First-principles data

Calculations on rhombohedral C1 Si13 [R3m] with GGA-PBEsol yield a formation energy of 0.14 eV/atom.
Calculations on tetragonal molybdenum tungsten oxide MoW<sub>3</sub>O<sub>12</sub> [P4] with r²SCAN yield a formation energy of -2.24 eV/atom.
With PET-OMat-S (machine-learned potential), we obtain for tetragonal Mg<sub>6</sub>AuZn intermetallic [I4/mmm] a formation energy of -0.18 eV/atom.
Calculations on tetragonal V<sub>2</sub>ZnCu intermetallic [P4mm] with MS2 (remark: doubtful: it includes the strain energy of another functional's geometry) yield a formation energy of 0.06 eV/atom.
With LDA, we obtain for monoclinic aluminum niobium oxide AlNbO<sub>4</sub> [P2/c] (remark: doubtful: it includes the strain energy of another functional's geometry) a formation energy of -3.21 eV/atom.
With HSE, we obtain for monoclinic CoNi<sub>3</sub>Fe<sub>2</sub> intermetallic [P2/m] (remark: doubtful: the cell isn't fully relaxed) a formation energy of -0.20 eV/atom.
Calculations on Hf<sub>2</sub>CS MAX phase with OFR2 (remark: doubtful: it includes the strain energy of another functional's geometry) yield a formation energy of -1.51 eV/atom.
With mBEEF, we obtain for hexagonal Hf<sub>2</sub>TiMnAl<sub>3</sub> intermetallic [P6mm] (remark: doubtful) a formation energy of -0.32 eV/atom.
With optB86b-vdW, we obtain for hexagonal SrSn<sub>5</sub> intermetallic [P6/mmm] a formation energy of -0.33 eV/atom.
Calculations on trigonal strontium zirconium fluoride SrZrF<sub>6</sub> [P312] with GGA-PBEsol yield a formation energy of -3.83 eV/atom.
Calculations on orthorhombic S1 Se3 Sn6 Te2 [Pmm2] with HSE (remark: doubtful: it includes the strain energy of another functional's geometry) yield a formation energy of -0.32 eV/atom.
Calculations on monoclinic indium bismuth sulfide InBiS<sub>2</sub> [P2/c] with r²SCAN (remark: doubtful: it includes the strain energy of another functional's geometry) yield a formation energy of -0.56 eV/atom.
Calculations on CuNiP [P4/nmm] with WC (remark: doubtful: it includes the strain energy of another functional's geometry) yield a formation energy of -0.29 eV/atom.
Calculations on trigonal scandium indium aluminum nitride Sc<sub>3</sub>InAl<sub>2</sub>N<sub>6</sub> [P3m1] with r²SCAN yield a formation energy of -1.46 eV/atom.
With r2SCAN+SOC, we obtain for W3Rh5 [Amm2] a formation energy of -0.18 eV/atom.
Calculations on tetragonal titanium nickel silicide Ti<sub>2</sub>NiSi<sub>2</sub> [P4/mbm] with LDA yield a formation energy of -0.82 eV/atom.